Calculated properties

With TM, we obtain for a (001) slab of NbSi (niobium silicide) (P213, no. 198) (10.0 Å film) a work function of 4.0 eV.
With HSE06, we obtain for a (100) slab of BaNiAuP (barium nickel gold phosphide) (P4/nmm, no. 129) (5.8 Å film) (remark: doubtful) a work function of 3.0 eV.
Calculations on the (110) surface of RhPdZnGa (F-43m) (4.2 Å film) with r2SCAN yield a work function of 4.7 eV.
With HISS, we obtain for a sodium ozonide(110) slab (Imm2, no. 44) (13.4 Å film) a work function of 5.3 eV.
Calculations on a (110) slab of TaPt intermetallic (P4/mmm, no. 123) (13.8 Å film) with HSE06 yield a work function of 4.5 eV.
Calculations on the (100) surface of RuO2 (P42/mnm) (6.7 Å film) with PBEsol yield a work function of 5.7 eV. As measured, RuO2 (P42/mnm) has a work function of 5.1 eV.
Calculations on a (110) slab of Nb2MnPd intermetallic (P4/mmm, no. 123) (6.1 Å film) with HSE06 yield a work function of 4.3 eV.
With HSE06, we obtain for a (100)-oriented slab of Ca2MgPt2 intermetallic (about 9 Å thick, with Sr for the outermost Ca) a work function of 2.9 eV.
With vdW-DF-C09, we obtain for a (0001) slab of Mn2Ga2Sn intermetallic (P-3m1, no. 164) (5.0 Å film) a work function of 4.6 eV.
With MS-B86bl, we obtain for an ultrathin sheet of Se7 Ta1 Te1 Zr3 (Cm, no. 8) (1 layer) a work function of 4.9 eV.
Calculations on a (0001) slab of RhPt3Pd3 intermetallic (R-3, no. 148) (9.0 Å film) with r2SCAN+SOC yield a work function of 5.4 eV.
Calculations on a (100) slab of Sc2Pd2Ge (scandium palladium germanide) (C2/c, no. 15) (8.5 Å film) with r2SCAN yield a work function of 3.2 eV.
With PBEsol, we obtain for a nickel monotelluride(11-20) slab (R3m, no. 160) (20.7 Å film) a work function of 4.6 eV.
Calculations on the (0001) surface of Co3Zn2Ge2 (R-3m) (12.9 Å film) with r2SCAN yield a work function of 4.2 eV.
With HISS, we obtain for an elemental rubidium(001) slab (I4/mmm, no. 139) (16.0 Å film) a work function of 2.1 eV. As measured, Rb (phase not stated) has a work function of 2.16 eV (average of many determinations).
Calculations on a (110)-oriented slab of MgYAuCu intermetallic (about 7 Å thick, with Pd for the outermost Au) with PBEsol (remark: doubtful) yield a work function of 3.4 eV.